We ran r2SCAN on r2SCAN+rVV10 geometries on a vacuum-separated HfO2 (110) slab containing 6 cation planes and constructed from the tetragonal structure (space group P42/nmc) (orientation given for a 3.6 × 3.6 × 5.2 Å bulk cell, each surface carrying 1 adsorbed NH3 per 26 Å²) (remark: not checked against measurements; it may have no barrier to the lower form; the bare film was held to its symmetry; only metastable) and found that its energy of adsorption on the initially bare film, per NH3 (negative when energetically favoured) is -1.194 eV.
We ran r2SCAN+rVV10 on a vacuum-separated Hf0.5Zr0.5O2 (100) slab containing 8 cation planes and constructed from the tetragonal structure (space group P42/nmc) (Miller indices referred to a 3.6 × 3.6 × 5.2 Å cell, alternating Hf and Zr planes, 1 NH3 adsorbed per 37 Å² cell on each surface) (remark: not checked against measurements; the bare film is only metastable; it may have no barrier to the lower form; only metastable) and found that its energy of adsorption on the initially bare film, per NH3 (negative when energetically favoured) is -1.683 eV.
We ran HSE06 on r2SCAN+rVV10 geometries on a vacuum-separated ZrO2 (110) slab containing 6 cation planes and constructed from the tetragonal structure (space group P42/nmc) (orientation given for a 3.6 × 3.6 × 5.2 Å bulk cell, each surface carrying 1 adsorbed H2O per 26 Å²) (remark: the same calculation in r2SCAN+rVV10 missed its lab check; the bare film is only metastable; it may have no barrier to the lower form; only metastable) and found that its energy of adsorption on the initially bare film, per H2O (negative when energetically favoured) is -1.658 eV.